Simulation summary

Formula; Case; Functional; Remark; Thermodynamic threshold energy at 0 K [eV]
the gas-phase dissociative ionization e⁻ + IrO3 → IrO2 + O⁺ + 2 e⁻; -; PBE0-D3(BJ)//ωB97X-D3(BJ); "not checked against measurements; the double hybrid and the other functionals disagree"; 18.22
the gas-phase dissociative electron attachment e⁻ + CrO2(NH2)2 → CrO2(NH2)⁻ + NH2; -; ωB97M-V//ωB97X-D3(BJ); "not checked against measurements; unsure, as CCSD(T) disagrees; the double hybrid and the other functionals disagree; a structure keeps a stray imaginary mode"; 0.13
gas-phase electron-impact dissociative ionization Ru(CO) + e⁻ → Ru⁺ + CO + 2e⁻; -; CCSD(T)//ωB97X-D3(BJ); "not checked against measurements; a large triples correction; an atom's spin-orbit lowering may be too small"; 9.14
dissociative electron attachment to gas-phase TaO(OH) yielding O⁻ and Ta(OH); -; CCSD(T)//ωB97X-D3(BJ); "not checked against measurements; spin-contaminated"; 6.78
gas-phase dissociative ionization e⁻ + GaMe(OMe)2 → Ga(OMe)2⁺ + CH3 + 2 e⁻; -; ωB97M-V//ωB97X-D3(BJ); not checked against measurements; 10.66
gas-phase EI fragmentation WHF₅ + e⁻ → [WF₅]⁺ + H + 2e⁻; -; ωB97M-V//ωB97X-D3(BJ); not checked against measurements; 11.09
gas-phase ion-pair formation e⁻ + Hf(OMe)4(NHMe2) → Hf(OMe)3(NHMe2)⁺ + OCH3⁻ + e⁻; -; ωB97M-V//ωB97X-D3(BJ); not checked against measurements; 7.61
the gas-phase ion-pair formation e⁻ + Pt(O2CH) → Pt⁺ + O2CH⁻ + e⁻; -; PBE0-D3(BJ)//ωB97X-D3(BJ); "not checked against measurements; includes a large, rough spin-orbit shift"; 8.57
dissociative electron attachment to gas-phase GeH₂(CO) yielding H⁻ and GeH(CO); -; PBE0-D3(BJ)//ωB97X-D3(BJ); not checked against measurements; 2.01
polar dissociation of an isolated AlCl(PH₃) molecule to Al(PH₃)⁺ and Cl⁻ by electron impact; -; ωB97M-V//ωB97X-D3(BJ); not checked against measurements; 6.73
electron-impact ion-pair formation from gas-phase Co(SiH₃) giving Co⁺ + SiH₃⁻; -; B2GP-PLYP-D3(BJ)//ωB97X-D3(BJ); not checked against measurements; 8.68
the gas-phase dissociative ionization e⁻ + VCl3(NHMe) → VCl3 + NHMe⁺ (rearranged) + 2 e⁻; -; ωB97M-V//ωB97X-D3(BJ); not checked against measurements; 8.61
the gas-phase ion-pair formation e⁻ + SiMe2(tBu) → SiMe2⁻ + tBu⁺ + e⁻; -; CCSD(T)//ωB97X-D3(BJ); not checked against measurements; 8.67
EI fragmentation Y(OH)₂ + e⁻ → [OH]⁺ + Y(OH) + 2e⁻ (gas phase); -; r²SCAN-D4//ωB97X-D3(BJ); not checked against measurements; 18.25
gas-phase dissociative ionization e⁻ + 1-C4F8 → CF3CF2CFCF⁺ (rearranged) + F + 2 e⁻; parent molecule: octafluoro-1-butene; PBE0-D3(BJ)//ωB97X-D3(BJ); -; 12.73
gas-phase ion-pair formation e⁻ + GeCl4(PMe3) → GeCl3(PMe3)⁺ + Cl⁻ + e⁻; -; r²SCAN-D4//ωB97X-D3(BJ); not checked against measurements; 5.40
polar dissociation of an isolated MnF₂ molecule to MnF⁺ and F⁻ by electron impact; -; B2GP-PLYP-D3(BJ)//ωB97X-D3(BJ); not checked against measurements; 10.17
the gas-phase dissociative ionization e⁻ + Mo(iPrCp)2H → Mo(iPrCp)2⁺ + H + 2 e⁻; -; PBE0-D3(BJ)//ωB97X-D3(BJ); not checked against measurements; 8.12
dissociative attachment of a free electron to SiHFCl₂ (gas phase, products SiFCl₂⁻ and H); -; ωB97M-V//ωB97X-D3(BJ); not checked against measurements; 1.12
the gas-phase dissociative electron attachment e⁻ + HfEtCl2 → HfEtCl + Cl⁻; -; B2GP-PLYP-D3(BJ)//ωB97X-D3(BJ); "not checked against measurements; the spin-orbit correction may lower a closed shell slightly too much"; 1.70
gas-phase reaction e + NbF₃ → NbF₂ + F⁺ + 2e; -; B2GP-PLYP-D3(BJ)//ωB97X-D3(BJ); "not checked against measurements; a ground state's spin is unsure"; 23.05
gas-phase EI fragmentation AlH₂(NCO) + e⁻ → [AlH(NCO)]⁺ + H + 2e⁻; -; PBE0-D3(BJ)//ωB97X-D3(BJ); not checked against measurements; 10.78
the gas-phase dissociative ionization e⁻ + MoF2(OH) → MoF(OH)⁺ + F + 2 e⁻; -; ωB97M-V//ωB97X-D3(BJ); not checked against measurements; 13.38
gas-phase dissociative ionization e⁻ + Ni(OH)(Me-amd) → Ni(Me-amd)⁺ + OH + 2 e⁻; Me-amd: N,N'-dimethylacetamidinato; B2GP-PLYP-D3(BJ)//ωB97X-D3(BJ); not checked against measurements; 9.90